| formula | case | functional | remark | ΔE‡ measured from the separated reactants [eV] |
|---|---|---|---|---|
| amorphous SiO2 with 4.1 F per nm² | etch step (*O)2SiF2 + HF(g) + NH3(g) → (*O)SiF3 + *OH + NH3(g) (HF breaking the Si-O back bond, with NH3 as the proton's relay), at the Si that starts bonded to F at 1.56, F at 1.58, O at 1.60 and O at 1.61 Å, whose 1.61 Å bond breaks, 1.45 nm² cell | RPBE//r2SCAN+rVV10 | r2SCAN+rVV10 missed its lab check on barriers; a barrierless path may exist; a higher saddle may lie on the way; one patch of a glass that a learned potential made; one site of one small amorphous model; the saddle covers only a later part of the step; the surface is metastable, as it has a lower form | -0.29 |